{"formula": "substitutional defect Sn_Se in an unsupported InSe sheet one monolayer thick", "xc": "r²SCAN+rVV10", "remark": "such values missed their lab check", "ε(+1/+2) − Ev [eV]": -0.57, "Ec − ε(+1/+2) [eV]": 2.64, "(+2/+1) charge transition level relative to the vacuum level [eV]": -6.84, "ε(0/+1) − Ev [eV]": 0.19, "Ec − ε(0/+1) [eV]": 1.88, "(+1/0) charge transition level relative to the vacuum level [eV]": -6.08}
{"formula": "trimolybdenum silicide (Mo3Si)", "sg": "#223", "case": "Mo substituting for Si and paired with an Si self-interstitial, most stable of the geometries considered", "xc": "r²SCAN + dilute-defect thermodynamics with r²SCAN vibrations", "remark": "not checked against measurements", "log10 ceq (per lattice site) at 400 °C, stoichiometric composition": -51.1, "base-10 logarithm of the equilibrium number of defects per lattice site at 400 °C in off-stoichiometric material with 0.2 at.% excess molybdenum": -48.6, "base-10 logarithm of the equilibrium number of defects per lattice site at 400 °C in off-stoichiometric material with 0.2 at.% excess silicon": -53.6}
{"formula": "Si replacing Ni at the (111) twin boundary in NiSi with the MnP structure", "case": "substituting on the most open Ni site, one antisite atom per 1.14 nm²", "xc": "r²SCAN", "remark": "not checked against measurements", "solute segregation energy, referenced to a substitutional site in bulk NiSi (negative values favour segregation) [eV]": -1.16}
{"formula": "the reaction MoO2Br2(g) + 3 CH3CH(CH3)OH(g) → Mo(s) + 3 CH3C(CH3)O(g) + 2 HBr(g) + 2 H2O(g)", "xc": "r²SCAN+rVV10//rev-vdW-DF2", "remark": "this method missed its lab check, putting depositions too far uphill", "electronic contribution to the reaction energy [eV]": 3.03, "thermodynamic driving force as ΔG of reaction at 200 °C, each gas at 1 bar [eV]": 0.39, "thermodynamic driving force as ΔG of reaction at 300 °C, each gas at 1 bar [eV]": -0.08, "thermodynamic driving force as ΔG of reaction at 400 °C, each gas at 1 bar [eV]": -0.54}